DFT results

Q: What does r²SCAN give for HfTa5Mn6 (Cmmm)?
A: The g(EF) is 0.37 per eV per atom.

Task: estimate the r²SCAN result for tetragonal AuMoTi2 (P4/mmm, No. 123).
Answer: avg. Bader vol. (Ti) 10.4 Å³, avg. Bader vol. (Mo) 20.5 Å³ and avg. Bader vol. (Au) 23.5 Å³

Task: estimate the r²SCAN result for YRuSi (Pnma).
Answer: Si-site Vzz 2.12 ×10²¹ V/m² and asymmetry parameter of the electric field gradient at Si 0.33

Q: What does r²SCAN give for hexagonal Ga3Mg2Ru (P63/mmc, No. 194)?
A: The plasma frequency is 4.22 eV, the root mean square (RMS) electron velocity on the Fermi surface is 4.87 ×10⁵ m/s, the λ × ρ0 is 14.9 ×10⁻¹⁶ Ω m², the min. plasma freq. is 3.63 eV, the maximum plasma frequency is 5.22 eV and the product of resistivity and electron mean free path along the most favourable axis is 10.3 ×10⁻¹⁶ Ω m².

Task: estimate the r²SCAN result for monoclinic K2Na2Nb2Nd4O13 (C2/c, No. 15).
Answer: ΔHf -3.06 eV atom⁻¹

Q: What does r²SCAN give for orthorhombic Fe5Si (Cmmm, No. 65)?
A: The Fe 3d PDOS at EF (states/eV/Fe atom) is 0.53 and the Si 3p PDOS at EF (states/eV/Si atom) is 0.23.

Q: What does r2SCAN+U give for Ag2MnF6 (P42/mnm)?
A: The saturation magnetisation μ_0M_s is 0.27 T.

Q: What does r²SCAN give for tetragonal CdHg2S4Zn (I-42m, No. 121)?
A: The Cd-site Vzz is 4.46 ×10²¹ V/m², the asymmetry parameter of the electric field gradient at Cd is 0.00, the Zn-site Vzz is 0.21 ×10²¹ V/m², the asymmetry parameter of the electric field gradient at Zn is 0.00, the modulus of the zinc nuclear quadrupole coupling e²Qq/h is 0.620 MHz and the highest NQR transition frequency for Zn is 0.186 MHz.

Q: What does r²SCAN give for orthorhombic CuMg2Pt (Pmmm, No. 47)?
A: The average partial charge on magnesium by Bader partitioning is 1.59 e, the average partial charge on platinum by Bader partitioning is -1.94 e and the average partial charge on copper by Bader partitioning is -1.25 e.

Q: What does r²SCAN give for tetragonal Cu2LaZr (P4/mmm, No. 123)?
A: The plasma frequency is 4.82 eV, the root mean square (RMS) electron velocity on the Fermi surface is 4.62 ×10⁵ m/s, the λ × ρ0 is 10.9 ×10⁻¹⁶ Ω m², the min. plasma freq. is 4.39 eV, the maximum plasma frequency is 5.02 eV and the product of resistivity and electron mean free path along the most favourable axis is 9.81 ×10⁻¹⁶ Ω m².

Q: What does r²SCAN give for hexagonal AlGa3Sc5 (P63/mcm, No. 193)?
A: The total magnetic moment per atom is 0.08 Bohr magnetons per atom.

Task: estimate the r²SCAN result for rhombohedral Al12BaPt6 (R-3m, No. 166).
Answer: bare conduction-electron plasma energy Ep 1.96 eV, lowest unscreened intraband plasma energy over electric-field directions 1.61 eV, lowest plasmon energy 17.76 eV, solar absorptance αs (opaque) 44 %, luminous transmittance of a 10 nm thick film 19 % and spectral width of the indefinite-permittivity range 0.00 eV

Task: estimate the r²SCAN result for Ca2Ni3RuAs4 (P-4m2).
Answer: avg. Bader vol. (Ca) 12.9 Å³, avg. Bader vol. (Ni) 13.7 Å³, avg. Bader vol. (Ru) 18.9 Å³ and avg. Bader vol. (As) 19.7 Å³

Q: What does r2SCAN+U give for K2LiVF6 (Fm-3m)?
A: The asymmetry parameter of the electric field gradient at V is 0.00, the modulus of the vanadium nuclear quadrupole coupling e²Qq/h is 10.7 MHz, the highest NQR transition frequency for V is 2.29 MHz, the F-site Vzz is 6.17 ×10²¹ V/m² and the asymmetry parameter of the electric field gradient at F is 0.33.

Task: estimate the r2SCAN+rVV10 result for orthorhombic Cs2SnTe4 (Pnma, No. 62).
Answer: normalized first moment of the occupied Te 5s projected density of states about the VBM -10.37 eV, number of 5p electrons per tellurium atom in filled states 4.5 and normalized first moment of the occupied Te 5p projected density of states about the VBM -1.73 eV

Q: What does r²SCAN give for FeNi2Pd9 (P4/mmm)?
A: The Ni–Pd nearest-neighbor distance is 2.69 Å, the Fe–Pd nearest-neighbor distance is 2.71 Å and the shortest Pd–Pd bond length is 2.71 Å.

Task: estimate the r²SCAN result for HfCo12B6 (R-3m).
Answer: number of 5d electrons per hafnium atom in filled states 2.7, Hf 5d-band center vs. EF (occupied states) -2.88 eV, number of 3d electrons per cobalt atom in filled states 7.8, Co 3d-band center vs. EF (occupied states) -2.44 eV, number of 2p electrons per boron atom in filled states 2.7 and B 2p-band center vs. EF (occupied states) -4.62 eV

Task: estimate the r²SCAN result for CaPt3In2 (P6/mmm).
Answer: reflectance at a wavelength of 450 nm 53 %, reflectance at a wavelength of 550 nm 68 %, reflectance at a wavelength of 633 nm 66 % and reflectance at a wavelength of 650 nm 66 %

Task: estimate the r²SCAN result for LiAm2RuO6 (P21/c).
Answer: absolute value of the spin moment μS at the Am site (SOC included) 5.01 μ_B, absolute value of the spin moment μS at the Ru site (SOC included) 1.30 μ_B, absolute value of the spin moment μS at the O site (SOC included) 0.14 μ_B and net μ_spin (SOC) 8.67 μB per formula unit

Task: estimate the r²SCAN result for tetragonal BaKO4Pu (I4mm, No. 107).
Answer: absolute value of the spin moment μS at the Pu site (SOC included) 2.54 μ_B

Task: estimate the r²SCAN result for orthorhombic AsGeRh2 (Pmn21, No. 31).
Answer: reflectance at a wavelength of 450 nm 48 %, reflectance at a wavelength of 550 nm 52 %, reflectance at a wavelength of 633 nm 51 % and reflectance at a wavelength of 650 nm 51 %

Q: What does r²SCAN give for orthorhombic Ge2LaSc (Pnma, No. 62)?
A: The ε2^inter(3 eV) is 17 and the ε2^inter(5 eV) is 10.

Task: estimate the r2SCAN+U result for monoclinic NaNi2O10P3 (P21/m, No. 11).
Answer: Na-site Vzz 2.97 ×10²¹ V/m², asymmetry parameter of the electric field gradient at Na 0.48, modulus of the sodium nuclear quadrupole coupling e²Qq/h 7.47 MHz, highest NQR transition frequency for Na 3.88 MHz, Ni-site Vzz -0.99 ×10²¹ V/m² and asymmetry parameter of the electric field gradient at Ni 0.50

Q: What does r2SCAN+rVV10 give for tetragonal BiPd3Sb4Sr2 (P-4m2, No. 115)?
A: The mean imaginary part of the interband dielectric function from 800 to 2500 nm is 24.

Task: estimate the HSE06 result for Li2ScPuO6 (R3).
Answer: calculated smallest valence-to-conduction band separation at the same k-point 3.10 eV

Q: What does r²SCAN give for rhombohedral Ga3Li3Pd2 (R3m, No. 160)?
A: The volume-specific absorption cross-section σ_abs/V of a small sphere in H₂O (400–700 nm) is 30 μm²/μm³ and the volume-specific absorption cross-section σ_abs/V of a small sphere in H₂O (700–1350 nm) is 2.0 μm²/μm³.

Task: estimate the r²SCAN result for Ca2Ni3ZnSi4 (P-4m2).
Answer: g(EF) 0.43 per eV per atom

Q: What does r²SCAN give for tetragonal Si2TcV5 (P-4m2, No. 115)?
A: The number of 3d electrons per vanadium atom in filled states is 4.0, the V 3d-band center vs. EF (occupied states) is -1.65 eV, the number of 4d electrons per technetium atom in filled states is 6.3, the Tc 4d-band center vs. EF (occupied states) is -2.70 eV, the number of 3p electrons per silicon atom in filled states is 3.1 and the Si 3p-band center vs. EF (occupied states) is -3.70 eV.

Q: What does r2SCAN+U give for monoclinic CrMgMn3O8 (Cm, No. 8)?
A: The mean Cr spin moment together with the spin it induces in its surroundings is 3 μ_B.

Q: What does r²SCAN give for orthorhombic Mg3N3W (Cmcm, No. 63)?
A: The elastic stiffness constant C11 is 292 GPa, the elastic stiffness constant C12 is 110 GPa, the elastic stiffness constant C13 is 111 GPa, the elastic stiffness constant C22 is 288 GPa, the elastic stiffness constant C23 is 62.6 GPa and the elastic stiffness constant C33 is 205 GPa.

Q: What does r²SCAN give for tetragonal AgCoZr4 (P4/mmm, No. 123)?
A: The ρλ figure of merit along the worst transport axis is 65.3 ×10⁻¹⁶ Ω m².

Task: estimate the r²SCAN result for tetragonal Pd6SSnTe (I4mm, No. 107).
Answer: avg. Bader vol. (Pd) 16.6 Å³, avg. Bader vol. (Sn) 15.5 Å³, avg. Bader vol. (Te) 24.2 Å³ and avg. Bader vol. (S) 19.3 Å³